Computed values

Compound & System & Method & Remark & Optical permittivity perpendicular to c & Optical permittivity along c \\
\hline
wurtzite GaN with Ca on 4.17% of the cation sites and Ge on 4.17% of the cation sites & stress-free, one quasi-random Ga44Ca2Ge2N48 cell & HSE & the same calculation in r2SCAN+rVV10 missed its lab check & 5.12 & 5.24 \\
wurtzite ZnO doped with Na on 8.33% of cation sites and charge-compensated by vacancies on 4.17% of the O sites & no applied stress, one SQS realization with cell contents Zn44Na4O46 & DFT-LDA & the same calculation in r2SCAN+rVV10 missed its lab check & 5.00 & 5.07 \\
wurtzite GaN co-doped with Li (16.7% of cation sites) and Ta (16.7% of cation sites) & no applied stress, one SQS realization with cell contents Ga32Li8Ta8N48 & r2SCAN+rVV10 & this method missed its lab check & 6.24 & 6.64 \\
wurtzite AlN co-doped with Sr (25% of cation sites) and Sn (25% of cation sites) & no applied stress, one SQS realization with cell contents Al24Sr12Sn12N48 & HSE & the same calculation in r2SCAN+rVV10 missed its lab check & 5.13 & 5.26 \\
wurtzite AlN co-doped with Be (4.17% of cation sites) and Ti (4.17% of cation sites) & no applied stress, one SQS realization with cell contents Al44Be2Ti2N48 & HSE & the same calculation in r2SCAN+rVV10 missed its lab check & 4.29 & 4.50 \\
wurtzite ZnO alloyed with Ca at 25% of the cation sites & (0001)-oriented film at -2% biaxial strain, single Zn36Ca12O48 special quasirandom structure & GGA-PBEsol & the same calculation in r2SCAN+rVV10 missed its lab check & 4.36 & 4.46 \\
wurtzite GaN co-doped with Sr (4.17% of cation sites) and Ge (4.17% of cation sites) & no applied stress, one SQS realization with cell contents Ga44Sr2Ge2N48 & r²SCAN & the same calculation in r2SCAN+rVV10 missed its lab check & 5.51 & 5.65 \\
wurtzite GaN co-doped with Be (25% of cation sites) and Zr (25% of cation sites) & no applied stress, one SQS realization with cell contents Ga24Be12Zr12N48 & GGA-PBEsol & the same calculation in r2SCAN+rVV10 missed its lab check & 6.74 & 6.92 \\